formula; space group; functional; remark; calculated density [g/cc]; experimental value
BiAsS3; Pnma; r²SCAN+rVV10; -; 5.09; -
CeCrS3; Pnma; r²SCAN; -; 4.92; -
CuMgZnF6; P42nm; r²SCAN; elastically unstable; 4.42; -
Ta5V5Ga6; Pm; r²SCAN; -; 10.8; -
PbPdBr6; C2/c; r²SCAN+rVV10; -; 5.64; -
BaCa4Ag; P21/m; r²SCAN; -; 2.59; -
Ba2Ga5Sn3; P-4m2; r²SCAN; -; 6.15; -
SrCaCuF6; P-31c; r²SCAN; -; 3.64; -
Pd6PtGe2; R-3m; r²SCAN; elastically unstable; 11.7; -
V2Te3; R-3c; r²SCAN; -; 6.39; -
La2Ni4InSb3; P-4m2; r²SCAN; -; 8.21; -
Ca3Ni2Cu2Sb4; P-3m1; r²SCAN; -; 5.64; -
Ca5CdPb3; P63/mcm; r²SCAN; -; 5.71; -
AgAuF2; R-3m; r²SCAN; -; 9.27; -
Ba8SbP4; C2/m; r²SCAN+rVV10; -; 3.62; -
NpIn3; Pm-3m; r²SCAN; -; 9.68; -
BaV2O5(SeO3); Pnma; r²SCAN; -; 4.36; -
VFe5Si2; R-3m; r²SCAN; -; 7.40; -
V2AlC; R-3m; r²SCAN; -; 4.84; V2AlC (P63/mmc): density = 4.81 g/cm³ (polycrystal)
Sn2VF6; C2/c; r²SCAN+U; elastically unstable; 4.81; -
VW3Se8; P-6m2; r²SCAN+rVV10; -; 8.22; -
Mg2AuIn8; P4/mmm; r²SCAN; elastically unstable; 7.25; -
InCrF5; Immm; r²SCAN+U; -; 4.09; -
C3H16F7N; P63; r²SCAN+rVV10; -; 1.45; -
Mo3Te2Se4; P3m1; r²SCAN+rVV10; -; 6.92; -
BaYAgTeSe2; Cmcm; r²SCAN+rVV10; elastically unstable; 5.88; -
InTaF6; Fm-3m; r²SCAN; -; 3.31; -
SrY2Rh9; R-3m; r²SCAN; -; 9.47; -
CoF3; P4/mbm; r²SCAN+U; -; 3.48; CoF3 (phase not stated): density = 3.88 g/cm³ (hexagonal crystals)
CoIn2TeO8; Cmmm; r²SCAN+U; -; 6.43; -
SrBiO3; R-3c; r²SCAN; -; 7.32; -
KSc(SO4)2; P-3m1; r²SCAN; -; 2.55; KSc(SO4)2 (monoclinic, KFe(SO4)2 type, C2/m): density = 2.49 g/cm³ (directly measured density)